Q: What does PBEsol give for a (010)-oriented slab of In2La3 (roughly 7 Å in thickness, outermost In sites occupied by Ga)?
A: The electron work function is 3.8 eV.

Task: estimate the HSE06 result for a (10-10)-oriented slab of Al3Co2Hf3Rh (approximately 12 Å thick, indexed in the unit cell of the ordered structure).
Answer: electron work function 4.0 eV

Task: estimate the PBEsol result for Al2Fe3Si(10-10) in P63/mmc (film thickness 12.4 Å).
Answer: electron work function 4.5 eV

Q: What does PBEsol give for the (10-10) surface of LaRh2NiGa4 in R-3m (3.6 Å film)?
A: The electron work function is 3.9 eV.

Q: What does HSE06 give for Pd6SiZn(100) in I4/mmm (film thickness 4.0 Å) (remark: doubtful)?
A: The electron work function is 5.0 eV.

Q: What does LDA give for a lead-for-iridium substitution (Pb_Ir) in a sheet of FIrS (1 in every 12 substituted) (remark: doubtful)?
A: The electron work function is 5.5 eV.

Q: What does PBEsol give for an iodine-for-tellurium substitution (I_Te) (site 2 of 4) in a sheet of MoTaTe4 (1 in every 24 substituted) (remark: doubtful)?
A: The electron work function is 4.7 eV.

Task: estimate the r2SCAN result for the (001) surface of Pd7ZnSb2As2 in I4/mmm (14.9 Å film).
Answer: electron work function 4.8 eV

Q: What does HSE06 give for AuPd3Zn4(110) in P4/mmm (film thickness 6.1 Å)?
A: The electron work function is 4.5 eV.

Task: estimate the TPSS result for IrSb2(010) in P21/c (film thickness 13.1 Å).
Answer: electron work function 4.6 eV

Task: estimate the LDA result for Co2Ga5La(100) in Immm (film thickness 9.9 Å).
Answer: electron work function 4.5 eV

Task: estimate the PBEsol result for the (100) surface of CaMnSb2 in P4/nmm (6.4 Å film) (remark: not the ground state).
Answer: electron work function 3.8 eV